Formula, Symmetry, Case, Method, Result
Rh2CoGe, I4/mmm, on the lattice of Rh2CoSn, DFT-LDA, net magnetization 0.55 μB per atom
Pd2CuGa, "P4/mmm, #123", "(001) plane strained biaxially by +1.6%, remaining dimensions unchanged", HSE06 hybrid DFT, density of states within about 0.2 eV of the Fermi energy 0.153 states/eV per atom; mean magnitude of the group velocity on the Fermi surface 7.476 10⁵ m/s; energy relative to the unstrained structure 7.369 meV atom⁻¹; mean in-plane normal stress in the tension-positive convention 5.067 GPa
SbB4P5, "R3m, #160", -, PET-MAD-S 1.6 (machine-learned potential), V/N 14.3 A^3/atom
Al4TeSe2S, P3m1, -, PBEsol+D3(BJ), directional harmonic mean hole mass ⟨1/m_h*⟩⁻¹ 0.306 m_e
Ba2PdS, "R-3m, #166", fixed Ba2PdSe cell, M05, computed minimum direct band gap 1.783 eV
Ba2AlAgO4, "P4/mmm, #123", -, r2SCAN meta-GGA, bulk modulus K 102 GPa
Li2Ti3NbO8, "P4_332, #212", -, OFR2, density of states within about 0.4 eV of the Fermi energy 0.405 states/eV per atom
Cu2AgSb, "P4/mmm, #123", -, r2SCAN meta-GGA, bulk modulus K 107 GPa